PET-MAD-S 1.6 (machine-learned potential) predicts that Ba2PdGe in R3m, rhombohedral has an elastic tensor component C44 of 1.70 GPa and a Poisson's ratio (Voigt–Reuss–Hill average) of 0.336.
DFT (PBEsol) gives LiIrPb2O6 in R3, rhombohedral a DOS within ~0.4 eV of EF of 0.383 states/eV per atom.
DFT (PBEsol) predicts that Cu5Si in P-62m has an E_form of -0.1 eV/atom.
r²SCAN+D3(BJ) predicts that a two-dimensional structure of PoHgSe2 in C2/m, monoclinic (layer count 1) has an E_vac − E_VBM of 5.7 eV.
r2SCAN meta-GGA predicts that a palladium-on-chromium substitution in A15 Cr3Si (1 in every 24 substituted) has an energy of substitution of 1.5 eV.
r²SCAN+rVV10 gives Au3Cu in Pm-3m a DOS within ~0.4 eV of EF of 0.280 states/eV per atom.
r²SCAN+D3(BJ) predicts that In substituting for Zr (site 1 of 2) in HfZr2TiSe8 in P3m1 (1 in 8) has an energy of substitution of 4.0 eV.
r²SCAN+D3(BJ) gives ZnGeO3 ilmenite (10-11) (thickness t = 4.1 Å) an electron affinity χ of 3.9 eV.
r²SCAN+SOC predicts that the (110) surface of Nb3In in P4/mmm (9.6 Å film) (remark: doubtful) has a DOS within ~0.2 eV of EF of 0.917 states/eV per atom.
DFT (PBEsol) gives a lead-on-gallium substitution in Co3GaAl3 in R-3m, rhombohedral (1 in every 4 substituted) a DOS within ~0.4 eV of EF of 0.560 states/eV per atom, a spin polarization near the Fermi level of 2.96 %, a total spin magnetic moment of the cell of 3.084 Bohr magnetons and a maximum spin magnetic moment on a single atom of 0.334 Bohr magnetons.
PBEsol+D3(BJ)-ATM predicts that Na substituting for Li in Li2NbVSe4 in P-6m2 (1 in 8) has a calculated largest energy gap near the Fermi level of 0.399 eV and a calculated E_gap (HOMO-LUMO) of 0.399 eV.
PBEsol+DMFT gives Cr9Co2Ir in Immm, orthorhombic a maximum PM-phase persistent d-shell moment of 0.756 Bohr magnetons, a largest instantaneous d-shell moment m_inst of 2.023 Bohr magnetons and a mass enhancement m*/m of 1.772.
rVV10 gives a two-dimensional structure of CaTlI3 in P2_1/m, monoclinic (layer count 1) an electron band mass of 1.21 m_0.
r²SCAN+D3(BJ) predicts that an oxygen-on-nitrogen substitution (next to 2 Al and 2 Ga) in Ga2Al2NP3 in Pm, monoclinic (1 in every 4 substituted) has a calculated largest energy gap near the Fermi level of 0.872 eV and a calculated E_gap (HOMO-LUMO) of 0.000 eV.
vdW-DF2 predicts that a zinc-on-germanium substitution in Pd2Ge in I4/mmm, tetragonal (1 in every 8 substituted) has a DOS within ~0.4 eV of EF of 0.432 states/eV per atom.
HSE06 hybrid DFT predicts that the (110) surface of HfTiMoPd in P4mm (4.6 Å film) (remark: doubtful) has a work function of 4.1 eV.